DFT results

harmonic transition-state theory on r2SCAN+rVV10//rev-vdW-DF2 predicts that cyclopentadienyl formation on Ir(211) via cyclo[CH(O)CHCHCHCH]* → C5H5* + O* (remark: the same calculation in rev-vdW-DF2 missed its lab check on barriers) has a lg(k_fwd/s⁻¹) at 200 °C of 0.8, a lg(k_fwd/s⁻¹) at 300 °C of 3.0, a lg(k_fwd/s⁻¹) at 400 °C of 4.5 and a common logarithm of the rate constant of the back reaction in s⁻¹ per site, at 300 °C and unit coverages of -6.1.

transition-state theory on ωB97M-V//r2SCAN+rVV10 gives RuO4 adsorbed on a full inhibitor layer of butanoic acid (bound by nPrCOOH + OH* → C4H7O2* + H2O; 0.7 per nm²) on methylated amorphous SiO2 (a model of SiOCH), with 2.8 Si-CH3 and 1.4 OH per nm² (1.45 nm² cell, gas at 10 Pa) (remark: not checked against measurements; one patch of a glass that a learned potential made; the slab may have a lower form; with estimated vibrations) a base-10 logarithm of the equilibrium fractional coverage of the intact adsorbate at 250 °C, without reactions of -8.1.

RPBE predicts that the oxygen impurity in the Σ = 5 (001) twist grain boundary of bcc molybdenum (1.01 solutes per nm² of boundary) (remark: the same calculation in r2SCAN missed its lab check) has an E_seg at the most stable site (reference: most stable site in bulk Mo, negative = bound) of -2.39 eV.

HISS gives Fe on Si's site in diamond cubic Si (space group Fd-3m) (net spin 3 μB at charge +1 and 4 μB at charge 0) (remark: a lower electronic state was found; the spin is unsure; such values missed their lab check) a Franck–Condon relaxation energy in charge state +1 after a vertical transition from charge state 0 of 0.08 eV, a Huang–Rhys factor S for relaxation in charge state +1 from the geometry of charge state 0 of 3.6, an effective phonon energy at charge +1, +1/0 configuration coordinate of 22 meV, a Franck–Condon relaxation energy in charge state 0 after a vertical transition from charge state +1 of 0.09 eV, a Huang–Rhys factor S for relaxation in charge state 0 from the geometry of charge state +1 of 3.9 and an effective phonon energy at charge 0, +1/0 configuration coordinate of 23 meV.

r2SCAN+rVV10 gives Hf substituting for Zr at a (011)-oriented head-to-tail 90° domain wall in ferroelectric orthorhombic Hf0.5Zr0.5O2 (Pca21) (a twin that exchanges b and c, by the operation (a,c,b), cations ordered in planes that alternate along a, charge 0, defect at (0.5, 0.5, 0) of the non-polar parent's cell, one defect per 75 Å² of wall) (remark: not checked against measurements) a binding energy of the defect to the domain wall, positive for attraction of -0.004 eV and an abs(E_domain 1 − E_domain 2) of the defect of 0.002 eV.

HSE06 (relaxed in HSE06) gives substitutional F at the O site in a-InGaZnO with In:Ga:Zn = 10:1:1 (O site whose first shell was In at 2.11, 2.18, 2.20 and 2.44 Å, electron chemical potential at the CBM, atomic chemical potentials set by ½F2 and ½O2) (remark: a learned potential made the glass; not checked against measurements; one site in one model) an energy required to form the defect in charge state +1 of -1.64 eV.

HSE predicts that Hf-site Au in baddeleyite-type HfO2 (spin state with total moment 1 μB for defect charge +2 and 0 μB for defect charge +1) (remark: the host also self-traps holes; such energies were too low in their lab check) has a vertical photoionization energy for hole emission from charge state +2 of 1.44 eV.

HSE06 on r2SCAN geometries predicts that an In atom (bonded to 5 O; to 6 O without the defect; 2.33 Å from the defect) at an O vacancy (charge +2; the missing O was bonded to 2 In and 1 Zn; nearest metals Zn at 2.0 Å, In at 2.1 Å, In at 2.3 Å, Zn at 2.7 Å and Zn at 3.1 Å) in a-InGaZnO4 (remark: such values missed their lab check, which had only other elements; a learned potential made the glass) has a ¹¹⁵In quadrupolar coupling constant C_Q of -275 MHz.

r2SCAN+rVV10//rev-vdW-DF2 predicts that the reaction cymene* + O* → cyclo[C(C(CH3)2)CHCHC(CH3)CHCH]* + OH* on Ru(0001) (cymene: p-cymene) (remark: not checked against measurements) has a surface reaction energy ΔE, each adsorbate in its own cell of 0.08 eV.

ωB97M-V//ωB97X-D3(BJ) gives the SiHCl2 + F⁺ dissociation channel of isolated SiHFCl2⁺ (remark: not checked against measurements) an energy of dissociation at 0 K of 12.55 eV.

RPBE gives InP (space group #216) (shear plane (110), shear direction [1-10], remaining stresses zero) a shear stress (true) at 1.4% applied shear strain of 0.29 GPa, a shear stress (true) at 3.5% applied shear strain of 0.71 GPa, a shear stress (true) at 7% applied shear strain of 1.40 GPa, a shear stress (true) at 10.5% applied shear strain of 2.06 GPa, a shear stress (true) at 14% applied shear strain of 2.66 GPa and a shear stress (true) at 17.5% applied shear strain of 3.21 GPa.

r²SCAN predicts that S_Si at the (211) twin boundary in C11b MoSi2 (on a Si site at a distance of 1.2 Å from the grain boundary plane, 1 solute atom per 0.85 nm² of boundary) (remark: not checked against measurements) has a segregation energy from substitutional solution in the MoSi2 bulk (negative when the solute is bound) of -1.20 eV.

r2SCAN+rVV10 predicts that one H2O molecule in silicon oxycarbide (amorphous, 9 at% C, 0 at% H, model formula Si42C10O64) (site of lowest insertion energy in one supercell, nearest atom of the unperturbed glass 2.61 Å from its center, tightest contact H–O 2.09 Å, thermal motion neglected) (remark: the glass is a bond-switching model; for the intact gas, which may also react with the glass) has an overall charge on the molecule by Bader partitioning of 0.00 e, a largest bond distance within the molecule of 0.970 angstrom, a max. glass-atom displacement of 0.11 angstrom and a glass strain energy of 0.09 eV.

rev-vdW-DF2 with HSE06 band edges predicts that Al-site B in ScAl7N8 (space group #8) (ordered alloy, Wyckoff position 4b coordinated by 4 N atoms at 1.89 Å on average, using elemental reservoirs) (remark: not checked against measurements) has a formation energy (E_F = E_g/2) of 2.19 eV and a thermodynamically stable charge state at E_F = E_VBM + E_g/2 of 0.00 e.

r²SCAN gives In at the Σ17 (410)[001] symmetric tilt grain boundary in fcc Cu (one solute atom per 0.79 nm²) (remark: not checked against measurements) a free-surface segregation energy, ΔE_seg^FS, relative to substitutional solute in bulk Cu, for the lowest-energy site on either fracture surface (negative = segregation favored) of -1.34 eV.

rev-vdW-DF2 gives Cu(hfac)(vtms) adsorbed on Al-terminated θ-CuAl2(001) precovered with 5.5 CH3 per nm² (1.83 nm² cell, hfac: hexafluoroacetylacetonate, vtms: vinyltrimethylsilane, SiC5H12) (remark: the surface itself rearranges; the layer rearranges into a higher form than its reference, and a lower one may exist; it may split as it lands) a shortest Cu–Al bond length between adsorbate and surface of 2.47 angstrom, a shortest O–Al bond length between adsorbate and surface of 1.80 angstrom, a shortest C–Al bond length between adsorbate and surface of 2.24 angstrom, a longest intra-adsorbate Cu-C bond length of 2.15 angstrom, a largest C-C bond length inside the adsorbate of 1.52 angstrom and a longest intra-adsorbate C-Si bond length of 1.90 angstrom.

GGA-PBEsol gives polar orthorhombic (Pca21) Hf0.5Zr0.5O2 with Sc on 6.25% of the cation sites and compensating vacancies on 1.56% of the O sites ((111) film at +1% biaxial strain, one quasi-random Hf15Zr15Sc2O63 cell, lowest unconstrained path found for polarization reversal in 32 formula units) (remark: not checked against measurements) a ferroelectric switching barrier of 37.1 meV per formula unit.

r²SCAN gives a silicon dangling bond back-bonded to three oxygen atoms near the interface of SiO2 with Si0.75Ge0.25(110) coherently strained to Si (4.3 Å into the a-SiO2 from interface 2) (remark: one site in one model; one charge is only metastable; a lower electronic state wasn't relaxed; the same calculation in HSE06 missed its lab check) an E(0/-1) − E_V, with E_V of Si0.75Ge0.25 of 1.35 eV.

ωB97M-V//r2SCAN+rVV10 gives the reaction Al* + F* + Sn(acac)2(g) → Al(acac)* + SnF(acac)(g) at a top Al atom (originally bonded to 3 O and 3 F) on α-Al2O3(0001) slab with a fluorinated surface holding 15.3 F per nm² (1.37 nm² slab cell) (remark: not checked against measurements) a reaction energy of the ligand's uptake of 1.16 eV.

r²SCAN predicts that C (space group Fd-3m) (under a constant hydrostatic pressure of 4 GPa, in tension along [111], other stresses relaxed, stress and strain counted from the hydrostatic state) has a σ_true (tension, ε = 13.2%) of 90.3 GPa, a σ_true (tension, ε = 13.8%) of 89.7 GPa, a σ_true (tension, ε = 14.4%) of 89.0 GPa and a σ_true (tension, ε = 15%) of 82.9 GPa.

r2SCAN+rVV10 predicts that rutile TiO2 with 3 Te for Ti in 8 formula units (one quasi-random cell, stress-free, space group C2) (remark: not checked against measurements) has a CN_eff(Te) of 3.9, a maximum displacement of tellurium atoms from their ideal sites of 0.20 angstrom and a maximum displacement of oxygen atoms from their ideal sites of 0.48 angstrom.

r2SCAN+rVV10 predicts that wurtzite Al0.83Sc0.17N with compensating vacancies on 2.08% of the cation sites and compensating vacancies on 2.08% of the N sites (stress-free, one quasi-random Al39Sc8N47 cell, uniform polarization reversal through the layered hexagonal structure) (remark: this method missed its lab check; real films switch at far lower fields) has an intrinsic E_c from the steepest slope of the path (forward) of 15.9 MV/cm and an E_c (intrinsic, max. path slope, backward) of 18.1 MV/cm.

PBEsol ΔSCF on HSE06 geometries gives an O atom (bonded to 1 Si at 1.61 Å, 1 Zr at 2.07 Å and 1 Hf at 2.46 Å; 0.5 Å from the defect's centre; 0.1 Å into the orthorhombic Hf0.5Zr0.5O2 from the interface) at an O vacancy (charge +2; 0.3 Å into the orthorhombic Hf0.5Zr0.5O2 from the interface) in a stack of o-phase Hf0.5Zr0.5O2(100) on an amorphous SiO2 layer (remark: atoms' shifts narrowly missed their lab check; one small model of the interface; the alloy is an ordered stand-in; includes a wider rearrangement of the stack; atoms move off their sites; the defect has rebonded away from its first site; not converged with the cell's size) an E_B(O 1s, with defect) − E_B(O 1s, same atom without defect) of 0.81 eV and an initial-state component of the O 1s CLS vs. the same atom in the defect-free cell of 0.81 eV.

ωB97X-D3(BJ) gives the WF6 + SiH(OSiH3)3 → WHF5 + SiF(OSiH3)3 transition state (gas phase) (singlet path; second reactant: a molecular model of a hydride; surface modeled: silica) an imaginary frequency magnitude of 46 cm-1, a tungsten–silicon interatomic distance for the additional bond joining the reactants of 3.03 angstrom, a Mayer bond order of the additional W–Si bond between the two reactants of 0.18 and a Hirshfeld fragment charge (first reactant) of -0.03 e.

LDA predicts that an anatase TiO2 supercell of 12 formula units containing 3 substitutional Sc (Ti site) and 1 interstitial Sc (minimum-energy configuration among those examined, at zero applied stress) (remark: the same calculation in r2SCAN+rVV10 missed its lab check; the rutile cell can't hold a distortion that may lower it; these methods wrongly put other TiO2 phases below rutile) has a relative phase energy E − E(rutile) of -79.2 meV per formula unit.